DFT results

Compound & Space group & System & Theory & Remark & Highest optical phonon frequency at Γ [cm-1] \\
\hline
ClCsO$_{6}$Pd & P312 & - & DFT (PBEsol) & without LO-TO splitting & 706 \\
HfTa & Pm$\bar{3}$m & -2.25% equibiaxial strain in (001), other strain components zero & hybrid DFT (HSE06) & without LO-TO splitting & 146 \\
Zr2CoPtCu2Ga2 & P-4m2 & - & MACE-MPA-0 (machine-learned potential) & doubtful: it relaxed to a cell whose proportions differ from the given one's by over 8%; without LO-TO splitting & 215 \\
Pt$_{2}$Si$_{4}$TiW & P2/m & - & PET-OMat-S (machine-learned potential) & without LO-TO splitting & 402 \\